## Cu2O(100) with 5.6 bridging OH per nm² (a model of copper's native oxide), reaction O-H* + Ta(NMe2)5 → O-Ta(NMe2)4* + HNMe2 (Ta(NMe2)5 = pentakis(dimethylamido)tantalum), 1.43 nm² cell, gas at 10 Pa
transition-state theory on HSE06-D3(BJ)//r2SCAN+rVV10 results
remark: not checked against measurements
Arrhenius activation energy of desorption of the gaseous product (250 °C): 0.64 eV
log10 of the rate constant of desorption of the gaseous product in s⁻¹ (250 °C): 12.7

## Ta(NH)Br* → Ta(HBr)N* on the N-terminated ε-TaN(10-11) surface
harmonic transition-state theory on rev-vdW-DF2 results
remark: this method missed its lab check on barriers
log10 of the forward rate constant in s⁻¹ (200 °C): -14.4
log10 of the forward rate constant in s⁻¹ (300 °C): -9.5
log10 of the forward rate constant in s⁻¹ (400 °C): -6.1
log10 of the backward rate constant in s⁻¹ (300 °C): 9.3

## amorphous InGaZnO4 with 6.9 OH per nm², Cl atom (bonded to Ga of the surface) of reacted SiH2Cl2 (split into ClH2Si (on O) and Cl (on Ga)), coverage 0.86 per nm²
r2SCAN+rVV10 results
remark: one small patch, and a learned potential made the glass; the surface is metastable, as it has a lower form; other products may be lower
bond length Cl-Ga (to the surface): 2.17 Å
height above the adsorbate-free surface's top heavy atom: 1.0 Å

## Al2O3, recoiling O atom, corundum structure, bonded to 4 Al, 190-atom cell at 0 K, kicked about 3° off the line of one of its bonds, away from that neighbour, 45° from pointing at a bonded neighbour, 60° from the c axis, on a line that passes 1.0 Å from the O atom 4.5 Å ahead
r2SCAN molecular dynamics results
remark: this method missed its lab check in oxides
threshold displacement energy (for any lasting damage): 34.2 eV
threshold displacement energy (for a Frenkel pair, not necessarily of the struck atom): 34.2 eV